Simulation summary

HSE06 hybrid DFT gives hexagonal Al3BP4 (No. 186) a theoretical band gap of 1.7 eV.

r2SCAN+D4+SOC gives trigonal FrLi3S2 (No. 164) ((10-10)-plane biaxial strain: +2%) a theoretical band gap of 2.9 eV.

HSEsol gives cubic Cu2O (No. 227) a theoretical band gap of 2.6 eV. When Cu2O (phase not stated) is measured, the band gap is 2.1 eV (298 K, from conductivity slope or optical absorption edge, not stated which).

HSE06 hybrid DFT gives hexagonal MoN2 (No. 187) a theoretical band gap of 1.3 eV.